* the gas-phase dissociative ionization e⁻ + Ga(NEt2) → Ga + NEt2⁺ (rearranged) + 2 e⁻: CCSD(T)//ωB97X-D3(BJ) (remark: not checked against measurements) minimum energy thermochemically required for the reaction at 0 K 8.29 eV
* the gas-phase dissociative ionization e⁻ + WF5(OiPr) → WF5 + OiPr⁺ (rearranged) + 2 e⁻: ωB97M-V//ωB97X-D3(BJ) (remark: not checked against measurements) minimum energy thermochemically required for the reaction at 0 K 9.43 eV